NbS2I2 (C2/m, #12), temperature: 300 by Boltzmann equation in PET-MAD, on a structure that the potential relaxed and DFT didn't -> mean phonon thermal conductivity κ_ph at room temperature from the Peierls-Boltzmann equation with a learned interatomic potential 2.40 W/(m K), phonon thermal conductivity in the direction of highest conductivity at room temperature from Boltzmann transport calculations with an ML potential 4.00 W/(m K), lowest principal lattice thermal conductivity (LTC) at room temperature from a phonon BTE calculation with a machine learning potential (MLP) 0.37 W/(m K), ratio of κ_L along the most conductive direction to that along the least conductive at room temperature (Boltzmann transport, ML interatomic potential) 10.93, directionally averaged lattice thermal conductivity κ_L of the isotopically pure crystal at room temperature from the phonon BTE with an ML potential 2.40 W/(m K), MLIP-BTE average phonon linewidth normalized by frequency at room temperature 1.8 %
Fr3CuSi4 (Pmmn), temperature: 300 by Boltzmann equation in PET-MAD, on a structure that the potential relaxed and DFT didn't -> mean phonon thermal conductivity κ_ph at room temperature from the Peierls-Boltzmann equation with a learned interatomic potential 0.54 W/(m K), phonon thermal conductivity in the direction of highest conductivity at room temperature from Boltzmann transport calculations with an ML potential 1.17 W/(m K), lowest principal lattice thermal conductivity (LTC) at room temperature from a phonon BTE calculation with a machine learning potential (MLP) 0.21 W/(m K), ratio of κ_L along the most conductive direction to that along the least conductive at room temperature (Boltzmann transport, ML interatomic potential) 5.58, directionally averaged lattice thermal conductivity κ_L of the isotopically pure crystal at room temperature from the phonon BTE with an ML potential 0.55 W/(m K), MLIP-BTE average phonon linewidth normalized by frequency at room temperature 5.0 %
NaYO2 (R-3m, #166), temperature: 300 by Boltzmann equation in PET-MAD, on a structure that the potential relaxed and DFT didn't -> mean phonon thermal conductivity κ_ph at room temperature from the Peierls-Boltzmann equation with a learned interatomic potential 6.95 W/(m K), phonon thermal conductivity in the direction of highest conductivity at room temperature from Boltzmann transport calculations with an ML potential 8.82 W/(m K), lowest principal lattice thermal conductivity (LTC) at room temperature from a phonon BTE calculation with a machine learning potential (MLP) 3.20 W/(m K), ratio of κ_L along the most conductive direction to that along the least conductive at room temperature (Boltzmann transport, ML interatomic potential) 2.75, directionally averaged lattice thermal conductivity κ_L of the isotopically pure crystal at room temperature from the phonon BTE with an ML potential 6.95 W/(m K), MLIP-BTE average phonon linewidth normalized by frequency at room temperature 2.7 %
SrCo2PtO6 (C2/m, #12), temperature: 300 by Boltzmann equation in PET-OMat, on a structure that the potential relaxed and DFT didn't -> mean phonon thermal conductivity κ_ph at room temperature from the Peierls-Boltzmann equation with a learned interatomic potential 13.42 W/(m K), phonon thermal conductivity in the direction of highest conductivity at room temperature from Boltzmann transport calculations with an ML potential 20.07 W/(m K), lowest principal lattice thermal conductivity (LTC) at room temperature from a phonon BTE calculation with a machine learning potential (MLP) 3.82 W/(m K), ratio of κ_L along the most conductive direction to that along the least conductive at room temperature (Boltzmann transport, ML interatomic potential) 5.26, directionally averaged lattice thermal conductivity κ_L of the isotopically pure crystal at room temperature from the phonon BTE with an ML potential 13.49 W/(m K), MLIP-BTE average phonon linewidth normalized by frequency at room temperature 0.8 %
LuCo3O6 (Cmcm, #63), temperature: 300 by Boltzmann equation in PET-MAD, on a structure that the potential relaxed and DFT didn't -> mean phonon thermal conductivity κ_ph at room temperature from the Peierls-Boltzmann equation with a learned interatomic potential 31.27 W/(m K), phonon thermal conductivity in the direction of highest conductivity at room temperature from Boltzmann transport calculations with an ML potential 43.55 W/(m K), lowest principal lattice thermal conductivity (LTC) at room temperature from a phonon BTE calculation with a machine learning potential (MLP) 12.83 W/(m K), ratio of κ_L along the most conductive direction to that along the least conductive at room temperature (Boltzmann transport, ML interatomic potential) 3.39, directionally averaged lattice thermal conductivity κ_L of the isotopically pure crystal at room temperature from the phonon BTE with an ML potential 31.30 W/(m K), MLIP-BTE average phonon linewidth normalized by frequency at room temperature 0.6 %
CaPtRh2O6 (Cmcm, #63), temperature: 300 by Boltzmann equation in PET-MAD, on a structure that the potential relaxed and DFT didn't -> mean phonon thermal conductivity κ_ph at room temperature from the Peierls-Boltzmann equation with a learned interatomic potential 24.49 W/(m K), phonon thermal conductivity in the direction of highest conductivity at room temperature from Boltzmann transport calculations with an ML potential 37.21 W/(m K), lowest principal lattice thermal conductivity (LTC) at room temperature from a phonon BTE calculation with a machine learning potential (MLP) 4.94 W/(m K), ratio of κ_L along the most conductive direction to that along the least conductive at room temperature (Boltzmann transport, ML interatomic potential) 7.54, directionally averaged lattice thermal conductivity κ_L of the isotopically pure crystal at room temperature from the phonon BTE with an ML potential 24.71 W/(m K), MLIP-BTE average phonon linewidth normalized by frequency at room temperature 0.7 %
CoBO3 (R-3c, #167), temperature: 300 by Boltzmann equation in PET-OMat, on a structure that the potential relaxed and DFT didn't -> mean phonon thermal conductivity κ_ph at room temperature from the Peierls-Boltzmann equation with a learned interatomic potential 49.18 W/(m K), phonon thermal conductivity in the direction of highest conductivity at room temperature from Boltzmann transport calculations with an ML potential 49.23 W/(m K), lowest principal lattice thermal conductivity (LTC) at room temperature from a phonon BTE calculation with a machine learning potential (MLP) 49.08 W/(m K), ratio of κ_L along the most conductive direction to that along the least conductive at room temperature (Boltzmann transport, ML interatomic potential) 1.00, directionally averaged lattice thermal conductivity κ_L of the isotopically pure crystal at room temperature from the phonon BTE with an ML potential 49.57 W/(m K), MLIP-BTE average phonon linewidth normalized by frequency at room temperature 0.7 %
CaCd2P2 (P-3m1, #164), temperature: 300 by Boltzmann equation in PET-MAD, on a structure that the potential relaxed and DFT didn't -> mean phonon thermal conductivity κ_ph at room temperature from the Peierls-Boltzmann equation with a learned interatomic potential 3.55 W/(m K), phonon thermal conductivity in the direction of highest conductivity at room temperature from Boltzmann transport calculations with an ML potential 3.66 W/(m K), lowest principal lattice thermal conductivity (LTC) at room temperature from a phonon BTE calculation with a machine learning potential (MLP) 3.34 W/(m K), ratio of κ_L along the most conductive direction to that along the least conductive at room temperature (Boltzmann transport, ML interatomic potential) 1.10, directionally averaged lattice thermal conductivity κ_L of the isotopically pure crystal at room temperature from the phonon BTE with an ML potential 3.61 W/(m K), MLIP-BTE average phonon linewidth normalized by frequency at room temperature 2.2 %
Na2TiN2 (C2/c, #15), temperature: 300 by Boltzmann equation in PET-MAD (on a structure that the potential relaxed and DFT didn't) -> mean phonon thermal conductivity κ_ph at room temperature from the Peierls-Boltzmann equation with a learned interatomic potential 6.40 W/(m K), phonon thermal conductivity in the direction of highest conductivity at room temperature from Boltzmann transport calculations with an ML potential 11.90 W/(m K), lowest principal lattice thermal conductivity (LTC) at room temperature from a phonon BTE calculation with a machine learning potential (MLP) 3.60 W/(m K), ratio of κ_L along the most conductive direction to that along the least conductive at room temperature (Boltzmann transport, ML interatomic potential) 3.28, directionally averaged lattice thermal conductivity κ_L of the isotopically pure crystal at room temperature from the phonon BTE with an ML potential 6.60 W/(m K), MLIP-BTE average phonon linewidth normalized by frequency at room temperature 2.6 %
SrLa2O4 (R-3m, #166), temperature: 300 by Boltzmann equation in PET-MAD, on a structure that the potential relaxed and DFT didn't -> mean phonon thermal conductivity κ_ph at room temperature from the Peierls-Boltzmann equation with a learned interatomic potential 3.93 W/(m K), phonon thermal conductivity in the direction of highest conductivity at room temperature from Boltzmann transport calculations with an ML potential 4.41 W/(m K), lowest principal lattice thermal conductivity (LTC) at room temperature from a phonon BTE calculation with a machine learning potential (MLP) 2.97 W/(m K), ratio of κ_L along the most conductive direction to that along the least conductive at room temperature (Boltzmann transport, ML interatomic potential) 1.49, directionally averaged lattice thermal conductivity κ_L of the isotopically pure crystal at room temperature from the phonon BTE with an ML potential 3.93 W/(m K), MLIP-BTE average phonon linewidth normalized by frequency at room temperature 3.6 %
RbSrSb (F-43m), temperature: 300 by Boltzmann equation in PET-MAD, on a structure that the potential relaxed and DFT didn't -> mean phonon thermal conductivity κ_ph at room temperature from the Peierls-Boltzmann equation with a learned interatomic potential 1.83 W/(m K), phonon thermal conductivity in the direction of highest conductivity at room temperature from Boltzmann transport calculations with an ML potential 1.83 W/(m K), lowest principal lattice thermal conductivity (LTC) at room temperature from a phonon BTE calculation with a machine learning potential (MLP) 1.83 W/(m K), ratio of κ_L along the most conductive direction to that along the least conductive at room temperature (Boltzmann transport, ML interatomic potential) 1.00, directionally averaged lattice thermal conductivity κ_L of the isotopically pure crystal at room temperature from the phonon BTE with an ML potential 1.84 W/(m K), MLIP-BTE average phonon linewidth normalized by frequency at room temperature 3.3 %
YBO3 (R-3c, #167), temperature: 300, grain: 20 by Boltzmann equation in PET-MAD, on a structure that the potential relaxed and DFT didn't -> mean phonon thermal conductivity κ_ph at room temperature from the Peierls-Boltzmann equation with a learned interatomic potential 6.88 W/(m K), phonon thermal conductivity in the direction of highest conductivity at room temperature from Boltzmann transport calculations with an ML potential 7.27 W/(m K), lowest principal lattice thermal conductivity (LTC) at room temperature from a phonon BTE calculation with a machine learning potential (MLP) 6.69 W/(m K), ratio of κ_L along the most conductive direction to that along the least conductive at room temperature (Boltzmann transport, ML interatomic potential) 1.09, directionally averaged lattice thermal conductivity κ_L of the isotopically pure crystal at room temperature from the phonon BTE with an ML potential 6.96 W/(m K), MLIP-BTE average phonon linewidth normalized by frequency at room temperature 1.9 %
BeTh3As2O4 (I-4m2, #119), temperature: 300 by Boltzmann equation in PET-MAD, on a structure that the potential relaxed and DFT didn't -> mean phonon thermal conductivity κ_ph at room temperature from the Peierls-Boltzmann equation with a learned interatomic potential 7.00 W/(m K), phonon thermal conductivity in the direction of highest conductivity at room temperature from Boltzmann transport calculations with an ML potential 8.98 W/(m K), lowest principal lattice thermal conductivity (LTC) at room temperature from a phonon BTE calculation with a machine learning potential (MLP) 3.05 W/(m K), ratio of κ_L along the most conductive direction to that along the least conductive at room temperature (Boltzmann transport, ML interatomic potential) 2.95, directionally averaged lattice thermal conductivity κ_L of the isotopically pure crystal at room temperature from the phonon BTE with an ML potential 7.01 W/(m K), MLIP-BTE average phonon linewidth normalized by frequency at room temperature 1.4 %
CsZrBO4 (P-62m, #189), temperature: 300 by Boltzmann equation in PET-MAD, on a structure that the potential relaxed and DFT didn't -> mean phonon thermal conductivity κ_ph at room temperature from the Peierls-Boltzmann equation with a learned interatomic potential 4.29 W/(m K), phonon thermal conductivity in the direction of highest conductivity at room temperature from Boltzmann transport calculations with an ML potential 6.82 W/(m K), lowest principal lattice thermal conductivity (LTC) at room temperature from a phonon BTE calculation with a machine learning potential (MLP) 3.02 W/(m K), ratio of κ_L along the most conductive direction to that along the least conductive at room temperature (Boltzmann transport, ML interatomic potential) 2.26, directionally averaged lattice thermal conductivity κ_L of the isotopically pure crystal at room temperature from the phonon BTE with an ML potential 4.34 W/(m K), MLIP-BTE average phonon linewidth normalized by frequency at room temperature 2.1 %
CsCo2VS6 (Cm), temperature: 300 by Boltzmann equation in PET-MAD, on a structure that the potential relaxed and DFT didn't -> mean phonon thermal conductivity κ_ph at room temperature from the Peierls-Boltzmann equation with a learned interatomic potential 1.47 W/(m K), phonon thermal conductivity in the direction of highest conductivity at room temperature from Boltzmann transport calculations with an ML potential 2.30 W/(m K), lowest principal lattice thermal conductivity (LTC) at room temperature from a phonon BTE calculation with a machine learning potential (MLP) 0.59 W/(m K), ratio of κ_L along the most conductive direction to that along the least conductive at room temperature (Boltzmann transport, ML interatomic potential) 3.92, directionally averaged lattice thermal conductivity κ_L of the isotopically pure crystal at room temperature from the phonon BTE with an ML potential 1.48 W/(m K), MLIP-BTE average phonon linewidth normalized by frequency at room temperature 3.6 %
YScS3 (Pnma, #62), temperature: 300 by Boltzmann equation in PET-MAD, on a structure that the potential relaxed and DFT didn't -> mean phonon thermal conductivity κ_ph at room temperature from the Peierls-Boltzmann equation with a learned interatomic potential 2.20 W/(m K), phonon thermal conductivity in the direction of highest conductivity at room temperature from Boltzmann transport calculations with an ML potential 2.25 W/(m K), lowest principal lattice thermal conductivity (LTC) at room temperature from a phonon BTE calculation with a machine learning potential (MLP) 2.12 W/(m K), ratio of κ_L along the most conductive direction to that along the least conductive at room temperature (Boltzmann transport, ML interatomic potential) 1.06, directionally averaged lattice thermal conductivity κ_L of the isotopically pure crystal at room temperature from the phonon BTE with an ML potential 2.21 W/(m K), MLIP-BTE average phonon linewidth normalized by frequency at room temperature 2.6 %
PtO2 (Pbcn, #60), temperature: 300 by Boltzmann equation in PET-MAD, on a structure that the potential relaxed and DFT didn't -> mean phonon thermal conductivity κ_ph at room temperature from the Peierls-Boltzmann equation with a learned interatomic potential 61.84 W/(m K), phonon thermal conductivity in the direction of highest conductivity at room temperature from Boltzmann transport calculations with an ML potential 70.03 W/(m K), lowest principal lattice thermal conductivity (LTC) at room temperature from a phonon BTE calculation with a machine learning potential (MLP) 53.77 W/(m K), ratio of κ_L along the most conductive direction to that along the least conductive at room temperature (Boltzmann transport, ML interatomic potential) 1.30, directionally averaged lattice thermal conductivity κ_L of the isotopically pure crystal at room temperature from the phonon BTE with an ML potential 63.02 W/(m K), MLIP-BTE average phonon linewidth normalized by frequency at room temperature 0.4 %
β-ZrNCl, temperature: 300 by Boltzmann equation in PET-MAD (on a structure that the potential relaxed and DFT didn't) -> mean phonon thermal conductivity κ_ph at room temperature from the Peierls-Boltzmann equation with a learned interatomic potential 14.30 W/(m K), directionally averaged lattice thermal conductivity κ_L of the isotopically pure crystal at room temperature from the phonon BTE with an ML potential 15.10 W/(m K), MLIP-BTE average phonon linewidth normalized by frequency at room temperature 1.0 %, phonon mean-free-path at a normalised accumulated thermal conductivity of 0.5 at room temperature (Peierls–Boltzmann equation, ML interatomic potential) 52.9 nm
K4LiGaO4 (I222, #23), temperature: 300 by Boltzmann equation in PET-MAD, on a structure that the potential relaxed and DFT didn't -> mean phonon thermal conductivity κ_ph at room temperature from the Peierls-Boltzmann equation with a learned interatomic potential 1.06 W/(m K), phonon thermal conductivity in the direction of highest conductivity at room temperature from Boltzmann transport calculations with an ML potential 1.33 W/(m K), lowest principal lattice thermal conductivity (LTC) at room temperature from a phonon BTE calculation with a machine learning potential (MLP) 0.84 W/(m K), ratio of κ_L along the most conductive direction to that along the least conductive at room temperature (Boltzmann transport, ML interatomic potential) 1.59, directionally averaged lattice thermal conductivity κ_L of the isotopically pure crystal at room temperature from the phonon BTE with an ML potential 1.07 W/(m K), MLIP-BTE average phonon linewidth normalized by frequency at room temperature 7.3 %
K4CdSb2 (R-3m, #166), temperature: 300 by Boltzmann equation in PET-MAD, on a structure that the potential relaxed and DFT didn't -> mean phonon thermal conductivity κ_ph at room temperature from the Peierls-Boltzmann equation with a learned interatomic potential 0.96 W/(m K), phonon thermal conductivity in the direction of highest conductivity at room temperature from Boltzmann transport calculations with an ML potential 1.00 W/(m K), lowest principal lattice thermal conductivity (LTC) at room temperature from a phonon BTE calculation with a machine learning potential (MLP) 0.87 W/(m K), ratio of κ_L along the most conductive direction to that along the least conductive at room temperature (Boltzmann transport, ML interatomic potential) 1.16, directionally averaged lattice thermal conductivity κ_L of the isotopically pure crystal at room temperature from the phonon BTE with an ML potential 0.96 W/(m K), MLIP-BTE average phonon linewidth normalized by frequency at room temperature 4.1 %
NaRhO2 (R-3m), temperature: 300 by Boltzmann equation in PET-MAD, on a structure that the potential relaxed and DFT didn't -> mean phonon thermal conductivity κ_ph at room temperature from the Peierls-Boltzmann equation with a learned interatomic potential 37.27 W/(m K), phonon thermal conductivity in the direction of highest conductivity at room temperature from Boltzmann transport calculations with an ML potential 50.77 W/(m K), lowest principal lattice thermal conductivity (LTC) at room temperature from a phonon BTE calculation with a machine learning potential (MLP) 10.27 W/(m K), ratio of κ_L along the most conductive direction to that along the least conductive at room temperature (Boltzmann transport, ML interatomic potential) 4.95, directionally averaged lattice thermal conductivity κ_L of the isotopically pure crystal at room temperature from the phonon BTE with an ML potential 37.29 W/(m K), MLIP-BTE average phonon linewidth normalized by frequency at room temperature 1.2 %
MgP4 (P21/c, #14), temperature: 300 by Boltzmann equation in PET-MAD, on a structure that the potential relaxed and DFT didn't -> mean phonon thermal conductivity κ_ph at room temperature from the Peierls-Boltzmann equation with a learned interatomic potential 7.55 W/(m K), phonon thermal conductivity in the direction of highest conductivity at room temperature from Boltzmann transport calculations with an ML potential 8.93 W/(m K), lowest principal lattice thermal conductivity (LTC) at room temperature from a phonon BTE calculation with a machine learning potential (MLP) 6.00 W/(m K), ratio of κ_L along the most conductive direction to that along the least conductive at room temperature (Boltzmann transport, ML interatomic potential) 1.49, directionally averaged lattice thermal conductivity κ_L of the isotopically pure crystal at room temperature from the phonon BTE with an ML potential 7.63 W/(m K), MLIP-BTE average phonon linewidth normalized by frequency at room temperature 1.1 %
elpasolite K2LiScF6 (Fm-3m), temperature: 300 by Boltzmann equation in PET-MAD (on a structure that the potential relaxed and DFT didn't) -> mean phonon thermal conductivity κ_ph at room temperature from the Peierls-Boltzmann equation with a learned interatomic potential 1.80 W/(m K), phonon thermal conductivity in the direction of highest conductivity at room temperature from Boltzmann transport calculations with an ML potential 1.80 W/(m K), lowest principal lattice thermal conductivity (LTC) at room temperature from a phonon BTE calculation with a machine learning potential (MLP) 1.80 W/(m K), ratio of κ_L along the most conductive direction to that along the least conductive at room temperature (Boltzmann transport, ML interatomic potential) 1.00, directionally averaged lattice thermal conductivity κ_L of the isotopically pure crystal at room temperature from the phonon BTE with an ML potential 1.80 W/(m K), MLIP-BTE average phonon linewidth normalized by frequency at room temperature 7.9 %
SrCeO3 (Pnma, #62), temperature: 300 by Boltzmann equation in PET-OMat, on a structure that the potential relaxed and DFT didn't -> mean phonon thermal conductivity κ_ph at room temperature from the Peierls-Boltzmann equation with a learned interatomic potential 2.06 W/(m K), phonon thermal conductivity in the direction of highest conductivity at room temperature from Boltzmann transport calculations with an ML potential 2.32 W/(m K), lowest principal lattice thermal conductivity (LTC) at room temperature from a phonon BTE calculation with a machine learning potential (MLP) 1.74 W/(m K), ratio of κ_L along the most conductive direction to that along the least conductive at room temperature (Boltzmann transport, ML interatomic potential) 1.33, directionally averaged lattice thermal conductivity κ_L of the isotopically pure crystal at room temperature from the phonon BTE with an ML potential 2.06 W/(m K), MLIP-BTE average phonon linewidth normalized by frequency at room temperature 5.4 %